Simulation summary

r2SCAN-D4/SMD//B3LYP-D4 gives the aqueous cleavage of the Si-H bond of Si(SiH3)(PH2)(OH)-H (a cluster model of silicon with phosphorus) by F⁻ (3 further explicit waters, etchant at 1 mol/L, associative path) (remark: this method missed its lab check; no saddle was found, so a constrained structure stands in for it) a relative free energy of TS2 at 25 °C (Si-H cleavage, separated reactants taken as zero) of 71.4 kJ/mol. GGA-PBEsol gives ThCr2Si2-type ScCo₂Si₂ (remark: not checked against measurements) a total Fermi surface area, summed over both spins of 22.0 Å⁻², a mean Fermi velocity vF of 4.48 ×10⁵ m/s and a density of states at the Fermi level of 0.525 states/(eV atom).